Calculated properties

At the DFT-r2SCAN level, Na3PtIn [P-6m2] shows a mean ε2 of the transitions between bands from 800 to 2500 nm of 17.1, a mean absorption of a small sphere in water from 700 to 1350 nm of 7.4 μm² per μm³ and a mean absorption of a small sphere in water from 400 to 700 nm of 44.2 μm² per μm³.
According to a fit to the RPA's screening (on r2SCAN's bands), aluminium antimonide (AlSb) [P63mc] has an inverse range of the screening of 1.12 Å⁻¹.
According to r2SCAN's bands fitted to HSE06's (without spin-orbit coupling), LiCuTe [I-4c2] (temperature: 600, bands: hse06, doping: 21) has a band gap of the bands used, in HSE06, negative for an overlap of 2.04 eV.
According to Boltzmann equation in r2SCAN+U, Zn3MnO4 [P-43m] (temperature: 300) (remark: without scattering by spins) has a mean lattice thermal conductivity in r2SCAN+U at 300 K of 33.7 W/(m K), a lattice thermal conductivity in its worst direction at 300 K by the Boltzmann equation in r2SCAN+U of 33.72 W/(m K) and a ratio of the best direction's lattice thermal conductivity to the worst's at 300 K by the Boltzmann equation in r2SCAN+U of 1.00.